Calculations on SnY4S7 [P-3m1] (at 1 GPa) with r²SCAN+rVV10 yield a change in volume of -2.575 %. Calculations on Na₃BrI₂ [Imm2, orthorhombic] with PBEsol yield a shear modulus (Hill average) of 1.39 GPa, a Young's modulus (Hill average) of 4.00 GPa, a Poisson's ratio (Hill average) of 0.445, a longitudinal speed of sound in a polycrystal of 2.266 km/s and a transverse speed of sound in a polycrystal of 0.712 km/s. With PBEsol+SOC, we obtain for PbCrF6 [R-3m] a density of states within about 0.2 eV of the Fermi level of 0.773 states/eV per atom, a largest spin moment on one atom of 1.923 μB and a largest orbital moment on one atom, in size of 0.122 μB. With PBEsol, we obtain for AuAsSe [P2₁/m, monoclinic] (under an applied pressure of 3 GPa) a volume of 19.4 Å³/atom. Calculations on tetragonal CaTiO3 [I4/mcm] (-1.5% uniaxial strain along [110]) with r²SCAN+D3(BJ) yield a theoretical band gap of 2.78 eV. In the lab, unstrained CaTiO3 (Pnma) shows a band gap of 3.6 eV (approximate). Calculations on BaHfAs₂O₈ [P-3m1, trigonal] with PBEsol yield a bulk modulus of 64 GPa. With HISS+SOC, we obtain for TaW7 [I4/mmm] a theoretical band gap of 0.00 eV. With HSE06, we obtain for SrCaAu₂Sn₂ [P-3m1, trigonal] a density of states within about 0.2 eV of the Fermi level of 0.255 states/eV per atom. Calculations on YAlCu₂O₂Se₂ [P4mm, tetragonal] (at the lattice parameters of YScCu₂O₂Se₂) with r2SCAN yield a density of states within about 0.2 eV of the Fermi level of 0.043 states/eV per atom. Calculations on In₃Al₃P₂As₄ [P3m1, trigonal] (ε_biax = +0.75% in the (0001) plane) with HSE06 yield an electron effective mass of 0.10 m_e. With r²SCAN+D3(BJ), we obtain for C8H6I4 [P-1] (at 6 GPa) a lattice constant a of 3.978 Å, a lattice constant b of 7.277 Å, a lattice constant c of 8.692 Å, a density of 4.257 g/cm³, a mean distance to the nearest neighbour of 1.381 Å and a shortest distance from H to its first shell of neighbours of 1.080 Å. With r²SCAN+D3(BJ), we obtain for C10H10Cl4N2Pt [C2/m] (remark: without LO-TO splitting) a highest zone-center phonon of 3251 cm-1.